Calculated properties

With r2SCAN meta-GGA, we obtain for La2Pt4AgSi3 (space group P-4m2) a states at the Fermi level of 0.39 per eV per atom.
With r2SCAN meta-GGA, we obtain for La2Pt4InSi3 (space group P-4m2) an absorption of a small sphere in water (400 to 700 nm) of 22 μm²/μm³ and an absorption of a small sphere in water (700 to 1350 nm) of 7.2 μm²/μm³.
With r2SCAN meta-GGA, we obtain for Ni4PtGa3 (space group Pmma) a colour CIELAB (L*) of 80, a colour CIELAB (a*) of 1, a colour CIELAB (b*) of 9 and a colour CIELAB (C*) of 9.
Calculations on Sr2RhPd3Bi4 (space group P-4m2) with r²SCAN+rVV10 yield a density of 9.58 g/cm³.
Calculations on LiPtRhO4 (space group Imma) with r2SCAN meta-GGA yield a mean electron effective mass of 0.91 electron masses.
With r²SCAN+rVV10 shifted to the HSE06 gap, we obtain for Na3EuBr6 (space group R3) a refractive index at long wavelengths of 1.90, an electronic permittivity of 3.61, a refractive index at 589 nm of 1.58, a birefringence at long wavelengths of 0.041, a birefringence at 589 nm of 0.468 and an onset of direct absorption at 1 per μm of 1.56 eV.
Calculations on V3WRu2 (space group Cmmm) with r2SCAN meta-GGA yield a states at Fermi level with spin-orbit coupling of 0.84 per eV per atom and a cohesive energy with spin-orbit coupling of 5.89 eV/atom.
With r2SCAN meta-GGA, we obtain for Zr2N2Se (space group P63/mmc) a mean Bader basin volume (Zr) of 11.5 Å³, a mean Bader basin volume (N) of 13.7 Å³ and a mean Bader basin volume (Se) of 26.2 Å³.
With r²SCAN+rVV10, we obtain for C2H8N10O2 (space group P21/c) a hole mass (at 10° from the normal to the ab plane) of 3.6 m_e and a hole mass (at 10° from a) of 5.4 m_e.
With r2SCAN meta-GGA, we obtain for TaRhPd6 (space group I4/mmm) a width of hyperbolic range of 0.00 eV and a mean interband ε2 from 800 to 2500 nm of 54.
With r2SCAN meta-GGA, we obtain for Y2Ge5 (space group Pmmn) a shear modulus of 54.2 GPa, a Young's modulus of 133 GPa, a Poisson ratio of 0.22, a density of 6.10 g/cm³, a hydrostatic bulk modulus of 79.3 GPa and a universal anisotropy index of 0.23.
Calculations on Sc3Bi2Se (space group Fddd) with r2SCAN meta-GGA yield a states at the Fermi level per eV per atom of its element (Sc 3d) of 0.75, a states at the Fermi level per eV per atom of its element (Bi 6s) of 0.003, a states at the Fermi level per eV per atom of its element (Bi 6p) of 0.095 and a states at the Fermi level per eV per atom of its element (Se 4p) of 0.040.
Calculations on Pb3TeO6 (space group R-3) with r2SCAN meta-GGA yield a nearest neighbours (Te–O) of 1.94 Å and a nearest neighbours (Pb–O) of 2.33 Å.
Calculations on Ti6CN2 (space group P42/mnm) with r2SCAN meta-GGA yield an interband ε2 (3 eV) of 14 and an interband ε2 (5 eV) of 7.9.
Calculations on MnIrZn2 (space group Fm-3m) with r2SCAN meta-GGA yield a reflectance (450 nm) of 60 %, a reflectance (550 nm) of 54 %, a reflectance (633 nm) of 54 % and a reflectance (650 nm) of 54 %.
Calculations on Ba4AcS5 (space group I4/m) with r²SCAN+rVV10 yield a nearest neighbours (Ac–S) of 3.03 Å and a nearest neighbours (Ba–S) of 3.15 Å.
With r2SCAN meta-GGA, we obtain for MgAu2In (space group Pm) a formation energy of -0.41 eV per atom.
With r²SCAN shifted to the HSE06 gap, we obtain for La2Fe2O5S2 (space group C2/m) a refractive index at long wavelengths of 2.24, an electronic permittivity of 5.04, a refractive index at 589 nm of 2.36, a birefringence at long wavelengths of 0.249, a birefringence at 589 nm of 0.290 and a Abbe number of 14.
With r2SCAN meta-GGA, we obtain for Tl2PaSbO6 (space group Fm-3m) a mean electron effective mass of 7.80 electron masses.
With r2SCAN meta-GGA, we obtain for Rh2AlSi (space group Cmcm) a colour CIELAB (L*) of 69, a colour CIELAB (a*) of -3, a colour CIELAB (b*) of -2 and a colour CIELAB (C*) of 4.
With r2SCAN meta-GGA, we obtain for ScRu2Si (space group Fm-3m) a calculated band gap of 0.00 eV.
Calculations on ZnInGa4 (space group C2/m) with r2SCAN meta-GGA yield a permittivity at 633 nm (ε1) of -39 and a permittivity at 633 nm (ε2) of 28.
With r2SCAN meta-GGA, we obtain for TiMo3B4 (space group Amm2) a field gradient Vzz (Ti) of -0.69 ×10²¹ V/m², a field gradient's asymmetry (Ti) of 0.81, a quadrupole coupling size (Ti) of 4.13 MHz and a highest NQR line (Ti) of 0.823 MHz.
With r²SCAN+rVV10, we obtain for Cs3CeY2Te6 (space group C2/m) an electron mass (along a) of 2.9 m_e, an electron mass (along b) of 3.0 m_e and an electron mass (normal to the ab plane) of 3.8 m_e.
Calculations on YTi2Co9 (space group R-3m) with r2SCAN meta-GGA yield a states at the Fermi level of 1.05 per eV per atom.
Calculations on C2H10Ga2Ge4N2O12 (space group P-1) with r²SCAN+rVV10 yield a hole mass (at 8° from [111]) of 7.4 m_e, a hole mass (at 11° from b) of 12 m_e and a hole mass (at 4° from [10−1]) of 40 m_e.
With r²SCAN+rVV10, we obtain for C4H10CuN2O4 (space group C2/m) an elastic constant (C44) of 4.0 GPa, an elastic constant (C55) of 21.5 GPa, an elastic constant (C66) of 2.9 GPa, an elastic constant (C15) of -8.9 GPa, an elastic constant (C25) of -0.6 GPa and an elastic constant (C35) of -9.1 GPa.
Calculations on CaMgVF6 (space group P-31c) with r²SCAN+U shifted to the HSE06 gap yield an onset of direct absorption at 1 per μm of 5.11 eV, a calculated onset above band gap of 1.24 eV, an onset of direct absorption at 10 per μm of 9.56 eV, a direct absorption at 589 nm of 0.00 per μm and an efficiency of an ideal solar cell 0.5 μm thick by direct absorption of 0.0 %.
Calculations on Ba3Fe(BO3)3 (space group R-3) with r²SCAN+U shifted to the HSE06 gap yield a refractive index at 589 nm (across c) of 1.85 and a refractive index at 589 nm (along c) of 1.88.
Calculations on Pt2CuB (space group Cmcm) with r2SCAN meta-GGA yield a calculated band gap with spin-orbit coupling of 0.00 eV.
Calculations on Sc6Ga5Al (space group Immm) with r2SCAN meta-GGA yield a formation energy of -0.60 eV per atom.
Calculations on Na3Ag(NO3)4 (space group R32) with r2SCAN meta-GGA yield an energy above hull of 9 meV/atom, a cohesive energy of 3.78 eV/atom and a density of 2.79 g/cm³.